## SiO<sub>2</sub>/Si<sub>3</sub>N<sub>4</sub> stack (structure 2), N atom (bonded to 3 Si at 1.69 to 1.97 Å; 2.0 Å from the defect's centre; 0.6 Å into the amorphous Si3N4 from the interface) at a Si dangling bond (backed by three N) (charge -1; 2.5 Å into the amorphous Si3N4 from the interface) in a stack
r2SCAN ΔSCF on HSE06 geometries results
remark: atoms' shifts narrowly missed their lab check; one small model of the interface
core-level N 1s binding-energy shift (relative to the mean line inside the amorphous Si3N4 without the defect): -1.18 eV

## clean TiN(100), N atom (bonded to H, C and N) of intact adsorbed benzotriazole, at a coverage of 0.86/nm²
r2SCAN ΔSCF on r2SCAN+rVV10 geometries results
remark: not checked against measurements
core-level N 1s binding-energy shift (relative to N bonded to H, C and N in gaseous benzotriazole, after adding the adsorbate-free surface's work function): -3.03 eV
initial-state part of the N 1s shift (relative to N bonded to H, C and N in gaseous benzotriazole, after adding the adsorbate-free surface's work function): -0.14 eV
final-state (screening) part of the N 1s shift (relative to N bonded to H, C and N in gaseous benzotriazole, after adding the adsorbate-free surface's work function): -2.89 eV

## wurtzite gallium mononitride, fluorine-aluminum pair (F<sub>i</sub>–Al<sub>Ga</sub>), charge -1, atom: N with 3 Ga at 1.91 to 2.01 Å, 1 Al at 1.96 Å and 1 F at 2.36 Å, 2.0 Å from the defect
HSE06 ΔSCF on r2SCAN geometries results
remark: such values missed their lab check
core-level N 1s binding-energy shift (relative to the perfect crystal): -0.90 eV

## β-Si<sub>3</sub>N<sub>4</sub> (0001) facet functionalized with NH<sub>2</sub> at 6.0/nm² and NH at 6.0/nm², N atom (in C4H14N3Ti; bonded to 2 C and Ti; accepting an H bond from N; one of 2 alike) of the adsorbed product of the step N-Ti(NMe2)3* + NH3 → N-Ti(NH2)(NMe2)2* + HNMe2 (earlier: Ti(NMe2)4 binds at N-H and loses NMe2 as HNMe2), at a coverage of 0.67/nm²
PBEsol ΔSCF on r2SCAN+rVV10 geometries results
remark: not checked against measurements; the product may have lower forms
core-level N 1s binding-energy shift (relative to N bonded to 2 C and Ti in gaseous Ti(NMe2)4): -0.82 eV